Simulation summary

r²SCAN predicts that the strontium yttrium silver sulfide SrYAgS$_{3}$ (Pnma) has an Ag 4d orbital occupancy per atom of 9.7, an occupied Ag 4d band center relative to the valence band maximum of -3.87 eV, an Y 4d orbital occupancy per atom of 1.8, a S 3p orbital occupancy per atom of 5.0 and an occupied S 3p band center relative to the valence band maximum of -2.27 eV. r²SCAN predicts that intermetallic VFe$_{4}$Sn (F$\bar{4}$3m) has a Sn 5p orbital occupancy per atom of 3.4 and an occupied Sn 5p band center relative to the Fermi level of -3.96 eV. r²SCAN predicts that intermetallic Fe$_{2}$Rh$_{5}$Cu (I4/mmm) has a Fe 3d orbital occupancy per atom of 6.4, an occupied Fe 3d band center relative to the Fermi level of -3.55 eV, a Rh 4d orbital occupancy per atom of 8.3, an occupied Rh 4d band center relative to the Fermi level of -2.73 eV, a Cu 3d orbital occupancy per atom of 9.7 and an occupied Cu 3d band center relative to the Fermi level of -3.00 eV. r2SCAN+rVV10 gives the cesium potassium titanium selenide CsKTiSe$_{3}$ (C2/m) a Cs 5p orbital occupancy per atom of 6.0, an occupied Cs 5p band center relative to the valence band maximum of -7.56 eV, a K 3p orbital occupancy per atom of 6.0, an occupied K 3p band center relative to the valence band maximum of -12.99 eV, a Ti 3d orbital occupancy per atom of 2.7 and an occupied Ti 3d band center relative to the valence band maximum of -1.59 eV. r2SCAN+rVV10 predicts that the cesium rubidium thallium chloride CsRbTl$_{2}$Cl$_{4}$ (P2/m) has a Cs 5p orbital occupancy per atom of 6.0, an occupied Cs 5p band center relative to the valence band maximum of -6.81 eV, a Rb 4p orbital occupancy per atom of 6.0, an occupied Rb 4p band center relative to the valence band maximum of -9.45 eV, a Tl 6s orbital occupancy per atom of 1.9 and an occupied Tl 6s band center relative to the valence band maximum of -3.13 eV. r²SCAN gives Sc$_{4}$BSeS$_{2}$ (I$\bar{4}$m2) a S 3p orbital occupancy per atom of 4.8 and an occupied S 3p band center relative to the Fermi level of -4.99 eV. r²SCAN gives the rubidium aluminum hydride Rb$_{2}$AlH$_{5}$ (P4/mmm) a Rb 4p orbital occupancy per atom of 6.0, an occupied Rb 4p band center relative to the valence band maximum of -10.63 eV, an Al 3p orbital occupancy per atom of 2.1, an occupied Al 3p band center relative to the valence band maximum of -2.64 eV, a H 1s orbital occupancy per atom of 1.4 and an occupied H 1s band center relative to the valence band maximum of -2.13 eV. r²SCAN gives ZnSc$_{2}$(SeO$_{3}$)$_{4}$ (Pc) an O 2p orbital occupancy per atom of 4.9 and an occupied O 2p band center relative to the valence band maximum of -2.65 eV. r2SCAN+rVV10 predicts that EuCl$_{2}$·2H$_{2}$O (C2/c) has a H 1s orbital occupancy per atom of 0.4, an occupied H 1s band center relative to the valence band maximum of -11.10 eV, a Cl 3p orbital occupancy per atom of 5.5 and an occupied Cl 3p band center relative to the valence band maximum of -5.40 eV. r²SCAN predicts that intermetallic SrFe$_{2}$Ga$_{9}$ (P6/mmm) has a Fe 3d orbital occupancy per atom of 7.0, an occupied Fe 3d band center relative to the Fermi level of -2.02 eV, a Ga 4s orbital occupancy per atom of 1.1, an occupied Ga 4s band center relative to the Fermi level of -6.28 eV, a Ga 4p orbital occupancy per atom of 2.1 and an occupied Ga 4p band center relative to the Fermi level of -3.74 eV. r²SCAN gives YNiGa2Al2 (Cmcm) an Y 4d orbital occupancy per atom of 2.3, an occupied Y 4d band center relative to the Fermi level of -2.59 eV, a Ni 3d orbital occupancy per atom of 8.9, an occupied Ni 3d band center relative to the Fermi level of -2.58 eV, a Ga 4s orbital occupancy per atom of 1.1 and an occupied Ga 4s band center relative to the Fermi level of -6.21 eV. r²SCAN predicts that intermetallic PdPt$_{3}$Ga (Cmcm) has a Pd 4d orbital occupancy per atom of 9.2, an occupied Pd 4d band center relative to the Fermi level of -3.07 eV, a Pt 5d orbital occupancy per atom of 9.0, an occupied Pt 5d band center relative to the Fermi level of -3.29 eV, a Ga 4s orbital occupancy per atom of 1.2 and an occupied Ga 4s band center relative to the Fermi level of -7.45 eV. r²SCAN gives intermetallic Hf$_{3}$NiPt$_{2}$Zn$_{3}$ (P$\bar{6}$2m) a Hf 5d orbital occupancy per atom of 3.2, an occupied Hf 5d band center relative to the Fermi level of -2.78 eV, a Ni 3d orbital occupancy per atom of 9.0, an occupied Ni 3d band center relative to the Fermi level of -1.89 eV, a Pt 5d orbital occupancy per atom of 8.9 and an occupied Pt 5d band center relative to the Fermi level of -4.31 eV. r²SCAN predicts that intermetallic ScMgAuIn (F$\bar{4}$3m) has a Sc 3d orbital occupancy per atom of 2.0, an occupied Sc 3d band center relative to the Fermi level of -2.15 eV, an Au 5d orbital occupancy per atom of 9.7, an occupied Au 5d band center relative to the Fermi level of -5.08 eV, an In 5s orbital occupancy per atom of 1.4 and an occupied In 5s band center relative to the Fermi level of -6.18 eV. r²SCAN gives the tungsten molybdenum manganese boride WMo$_{2}$Mn$_{5}$B$_{2}$ (P4/mbm) a B 2p orbital occupancy per atom of 2.7 and an occupied B 2p band center relative to the Fermi level of -3.96 eV. r²SCAN predicts that the gold indium silicide Au$_{4}$In$_{2}$Si (P2$_{1}$/m) has an Au 5d orbital occupancy per atom of 9.6, an occupied Au 5d band center relative to the Fermi level of -4.85 eV, an In 5s orbital occupancy per atom of 1.5, an occupied In 5s band center relative to the Fermi level of -4.96 eV, an In 5p orbital occupancy per atom of 1.9 and an occupied In 5p band center relative to the Fermi level of -3.82 eV. r²SCAN gives intermetallic NbAuIn$_{2}$ (P4/mmm) an In 5p orbital occupancy per atom of 2.1 and an occupied In 5p band center relative to the Fermi level of -4.10 eV. r²SCAN gives intermetallic Ta$_{11}$Al$_{4}$ (P2/m) a Ta 5d orbital occupancy per atom of 4.0, an occupied Ta 5d band center relative to the Fermi level of -2.01 eV, an Al 3p orbital occupancy per atom of 2.4 and an occupied Al 3p band center relative to the Fermi level of -3.21 eV. r²SCAN predicts that BaAg2F8 (I422) has an Ag 4d orbital occupancy per atom of 8.9, an occupied Ag 4d band center relative to the valence band maximum of -2.88 eV, a Ba 5p orbital occupancy per atom of 5.9, an occupied Ba 5p band center relative to the valence band maximum of -8.88 eV, a F 2p orbital occupancy per atom of 5.6 and an occupied F 2p band center relative to the valence band maximum of -1.92 eV. r²SCAN gives CdTaSbO$_{6}$ (P$\bar{3}$1c) a Sb 5p orbital occupancy per atom of 1.0, an occupied Sb 5p band center relative to the valence band maximum of -4.34 eV, an O 2p orbital occupancy per atom of 5.0 and an occupied O 2p band center relative to the valence band maximum of -2.14 eV. r²SCAN gives the indium sulfide In$_{2}$S$_{3}$ (C2/m) an In 5s orbital occupancy per atom of 0.9, an occupied In 5s band center relative to the valence band maximum of -6.21 eV, an In 5p orbital occupancy per atom of 1.5, a S 3p orbital occupancy per atom of 4.7 and an occupied S 3p band center relative to the valence band maximum of -2.25 eV. r²SCAN predicts that Sc4Cu2GaAl (R-3m) has a Sc 3d orbital occupancy per atom of 1.9, an occupied Sc 3d band center relative to the Fermi level of -1.84 eV, a Cu 3d orbital occupancy per atom of 9.7, an occupied Cu 3d band center relative to the Fermi level of -3.18 eV, a Ga 4s orbital occupancy per atom of 1.3 and an occupied Ga 4s band center relative to the Fermi level of -6.58 eV. r²SCAN predicts that intermetallic Zr$_{5}$Ga$_{2}$Bi$_{2}$ (Cmce) has a Zr 4d orbital occupancy per atom of 3.1, an occupied Zr 4d band center relative to the Fermi level of -1.69 eV, a Ga 4s orbital occupancy per atom of 1.1, an occupied Ga 4s band center relative to the Fermi level of -6.68 eV, a Ga 4p orbital occupancy per atom of 2.5 and an occupied Ga 4p band center relative to the Fermi level of -2.19 eV. r2SCAN+rVV10 predicts that C$_{11}$H$_{13}$BrO$_{3}$ (C2) has a C 2p orbital occupancy per atom of 2.8, an occupied C 2p band center relative to the valence band maximum of -4.61 eV, a H 1s orbital occupancy per atom of 0.7, an occupied H 1s band center relative to the valence band maximum of -5.18 eV, an O 2p orbital occupancy per atom of 4.5 and an occupied O 2p band center relative to the valence band maximum of -3.72 eV.